DFT results

| Crystal | Space group | System | Theory | Remark | Maximum zone-center phonon frequency (no LO-TO splitting) [cm^-1] |
|---|---|---|---|---|---|
| ScCu4Zn | F-43m | - | r²SCAN | without LO-TO splitting | 339 |
| SrInFeF6 | P3m1 | on the lattice of BaInFeF6 | SevenNet-0 (machine-learned potential) | without LO-TO splitting | 440 |
| In3Ir2Ag | P4/mmm | - | GGA-PBEsol | without LO-TO splitting | 186 |
| HfAuAg2 | I4/mmm | - | PET-OMat-S (machine-learned potential) | without LO-TO splitting | 160 |